Computed values

* rhombohedral BaLa2Pt in R3m, on the lattice of BaLa2Co: BLYP density of states within about 0.2 eV of the Fermi level 1.310 states/eV per atom, mean Fermi velocity 2.060 10⁵ m/s
* tetragonal CsRb2KH4 in P4/mmm: PBEsol hole mass (harmonic mean over directions) 0.692 m_e, shear modulus (Hill average) 8.76 GPa, Young's modulus (Hill average) 21.17 GPa, highest zone-centre vibration of the computed cell 630.6 cm⁻¹, Poisson's ratio (Hill average) 0.209, longitudinal speed of sound in a polycrystal 2.965 km/s
* Zn5S4Te in I-4m2: PBEsol calculated band gap 1.0 eV
* trigonal Ba2MgH6 in P-3m1: HSE06 volume 14 Å³/atom
* SrLa2F8 in C2/m: r²SCAN (remark: doubtful) hole mass (harmonic mean over directions) 1.917 m_e
* tetragonal YTiC in P4/nmm, on the lattice of YTiO: HSE06 lowest optical phonon at the zone centre (negative if imaginary) 116.1 cm⁻¹
* Y6C2NO3 in C2/m: SevenNet-0 (machine-learned potential) lowest optical phonon at the zone centre (negative if imaginary) 107.3 cm⁻¹
* tetragonal Al2BP2As in I-4m2, +2% uniaxial strain along [100], other dimensions held: WC calculated band gap 0.6 eV
* RbIBr2 in P63/mmc: vdW-DF3-opt1 volume 51 Å³/atom
* rhombohedral BaAu3Si in R3m: r²SCAN formation energy -0.6 eV/atom
* tetragonal Y2CuZnAs2O2 in P-4m2, +2.4% biaxial strain in the (110) plane, other dimensions held: HSE06 calculated band gap 0.0 eV
* orthorhombic La3Y3Zn3AlSn2 in Imm2: MACE-MPA-0 (machine-learned potential) volume 26 Å³/atom
* monoclinic ZrMoS4 in Pm, -1.5% biaxial strain in the (001) plane: r2SCAN+D3(BJ) (remark: without LO-TO splitting) highest zone-center phonon 395 cm-1
* orthorhombic Sc2SiGe in Amm2: OFR2 volume 18 Å³/atom
* rhombohedral KInC2O6 in R-3, -0.8% biaxial strain in the (0001) plane: TM volume 13 Å³/atom
* FrCsAt2 in P4/mmm: r²SCAN highest zone-centre vibration of the computed cell 52.86 cm⁻¹, energy of mixing from FrAt and CsAt in the Pm-3m structure 1.108 meV/atom
* rhombohedral Hf4Mo in R-3m: HSE06 density of states within about 0.2 eV of the Fermi level 0.558 states/eV per atom
* rhombohedral BaPdAgIn in R3m: PBEsol lowest optical phonon at the zone centre (negative if imaginary) 56.95 cm⁻¹, resistivity from phonons at 300 K (in the basal plane) 15.29 μΩ cm, resistivity from phonons at 300 K (along c) 72.36 μΩ cm, electron-phonon coupling constant λ 0.427, electrons' mean free path at 300 K 7.361 nm
* tetragonal Ba2LiAuO4 in P4/mmm: HSE06 calculated smallest direct gap 2.653 eV, hole mass (harmonic mean over directions) 1.244 m_e, shear modulus (Hill average) 32.94 GPa, Young's modulus (Hill average) 87.55 GPa, Poisson's ratio (Hill average) 0.329, longitudinal speed of sound in a polycrystal 4.273 km/s
* hexagonal Mn2Ge in P63/mmc: HSE06 (remark: doubtful) volume 17 Å³/atom
* trigonal RbMgSbI6 in P312, at 2 GPa: BEEF-vdW (remark: without LO-TO splitting) highest zone-center phonon 228 cm-1
* Ni4SiGe in Imma: HSE06 formation energy -0.4 eV/atom
* Ta2Pt3 in I4/mmm: r²SCAN volume 16 Å³/atom
* triclinic ScAsS3Se in P1: PBEsol hole mass (harmonic mean over directions) 1.161 m_e, shear modulus (Hill average) 15.65 GPa, Young's modulus (Hill average) 39.20 GPa, Poisson's ratio (Hill average) 0.252, longitudinal speed of sound in a polycrystal 3.702 km/s